Q: What does GGA-PBEsol give for a lone Pd adatom at a square-microfaceted A step on Ru(0001)?
A: The first-neighbour Ru distance at the step foot is 2.60 Å, the net Bader charge at the bottom of the step is -0.21 e and the absolute Hirshfeld spin magnetic moment at the base of the step is 0.00 Bohr magnetons.